SOGGA11 predicts that tetragonal BaZnPb2 intermetallic (I4/mmm, #139) has a V/N of 30.5 Å3/atom.

LDA (VWN) predicts that hexagonal Lu6PtIn2 intermetallic (P-62m, #189) has a DOS within ~0.2 eV of EF of 1.284 states/eV per atom.

r²SCAN+D3(BJ) predicts that monoclinic strontium calcium hafnium oxide Sr2CaHf3O9 (Pm, #6) has a CBM effective mass of 0.71 m0.

HSE06 gives rhombohedral rhodium cobalt silicide Rh4CoSi2 (R-3m, #166) (spins up-up-down) a maximum site-projected spin moment of 2.233 μ_B.

SevenNet-l3i5 (machine-learned potential) predicts that cubic KGa6 intermetallic (Pm-3m, #221) has an E_f of 0.07 eV per atom.

HSE06 predicts that cubic SrSiCl6 (Fm-3m, #225) (on the lattice of BaSiCl6) has a calculated bandgap of 3.81 eV.

MACE-MPA-0 (machine-learned potential) predicts that monoclinic strontium lead telluride SrPb5Te6 (C2/m, #12) (+1.5% biaxial strain in the (001) plane) has an energy relative to the unstrained structure of 2.506 meV atom⁻¹ and an average of the two in-plane principal stresses (tension taken as positive) of 0.739 GPa.

HSE12 gives trigonal ordered CrS1.5Se0.5 (P3m1, #156) (+1% biaxial strain in the (0001) plane) a calculated bandgap of 0.61 eV.

r²SCAN gives orthorhombic copper aluminum sulfide CuAlS2 (Pmn21, #31) an optical absorption threshold at 10 per micron of 2.838 eV, a reflectance at 589 nm of 23.81 %, a refractive index at a wavelength of 589 nm of 2.891 and an extinction coefficient at 589 nm of 0.197. As measured, CuAlS2 (chalcopyrite, I-42d) has a refractive index of 2.4.

MACE-MPA-0 (machine-learned potential) predicts that Nb2Ni3Si4 (P-3m1) has a V/N of 14.6 Å3/atom.

PBEsol predicts that C4H10F4GeS2 (P21/c) (at 6 GPa) (remark: doubtful) has a hole conductivity effective mass (directional harmonic mean) of 6.447 m0.

r²SCAN predicts that rhombohedral ordered ZnS0.5Se0.25Te0.25 (R3m, #160) has an E_f of -0.49 eV per atom.